Calculated properties

The initial uptake of bis(ethylcyclopentadienyl)ruthenium after the inhibitor pivalic acid (100 Pa; a layer with a one-molecule gap in each cell wherever it stays) on bare Cu(111) versus methylated amorphous SiO2 (a model of SiOCH), with 2.8 Si-CH3 and 1.4 OH per nm² (precursor at 10 Pa) was studied in transition-state theory on rev-vdW-DF2//r2SCAN+rVV10 (no better than guessing on published processes) (remark: this method missed its lab check on sticking probabilities; first steps on ideal surfaces, not a film's selectivity; one patch of a glass that a learned potential made; the slab may have a lower form; this approach missed its lab check on selectivity; uptake on Cu(111) is rough; uptake on SiOCH may be too high), where its log10 of the Cu(111)/SiOCH uptake rate ratio at 250 °C equals 6.6 and its log10 of the Cu(111)/SiOCH uptake rate ratio at 350 °C equals 4.9.